First-principles data

compound  space group  system  theory  remark  E$_{seg}$ per C atom (bulk → relaxed cleavage surface, negative values weaken cohesion) [eV]  relative change in relaxed cleavage energy compared with the pristine crystal [%]  Griffith work of fracture after relaxation (both fracture surfaces together) [J/m^2]
cobalt disilicide  Fm$\bar{3}$m  cleavage along a (111) plane doped with C at Si sites, fluorite-type structure, 2.05 C per nm² or 1 per 4 primitive cells of the plane, neutral cell, cut between atomic planes 1.53 Å apart, with Si outermost on both sides  RPBE on rescaled r²SCAN geometries  not checked against measurements; may be of another magnetic state  -0.72  -8.7  2.40
TiN  Fm-3m  cleavage through a sheet of C on N sites in the (100) plane, 2.79 C per nm² or 1 per 4 primitive cells of the plane, neutral cell, cut between atomic planes 2.12 Å apart, with Ti and N outermost on both sides  RPBE on rescaled r²SCAN geometries  not checked against measurements  0.24  5.2  2.15